(VO)2F4·3H2O in C2/c was studied in r2SCAN+U+rVV10, where its largest spin moment within a sphere equals 0.73 μB, its mean spin splitting in the top 1 eV of filled states equals 0.003 eV, its mean spin splitting in the bottom 1 eV of empty states equals 0.014 eV and its best other order less best altermagnet equals 0.0 meV per magnetic atom. Mo2Fe in I4/mcm, no. 140 was studied in r2SCAN meta-GGA, where its largest spin moment within a sphere equals 1.48 μB. Within r2SCAN meta-GGA, TiCoPtCu in Pmmm, no. 47 is found to have a largest spin moment within a sphere of 1.02 μB. Within r2SCAN meta-GGA, MgGeIrO6 in P-31c, no. 163 is found to have a largest spin moment within a sphere of 1.01 μB. Within r2SCAN meta-GGA, Sc4P2Se in R-3m, no. 166 is found to have a largest spin moment within a sphere of 0.15 μB. Within r2SCAN+rVV10, Cs3PaU2As6 in C2/m, no. 12 is found to have a largest spin moment within a sphere of 1.67 μB. K6MnSe4 in P63mc, no. 186 was studied in r2SCAN+rVV10, where its largest spin moment within a sphere equals 4.29 μB, its mean spin splitting in the top 1 eV of filled states equals 0.002 eV, its mean spin splitting in the bottom 1 eV of empty states equals 0.002 eV and its best other order less best altermagnet equals 0.1 meV per magnetic atom. ScZr2Ti in Pmmn, no. 59 was studied in r2SCAN meta-GGA, where its largest spin moment within a sphere equals 0.19 μB.